Computed values

fluorite-type PtGa2
functional: GGA-PBEsol
bulk modulus B0: 132 GPa

PbSnI4 (R-3m)
functional: rev-vdW-DF2
bulk modulus B0: 14 GPa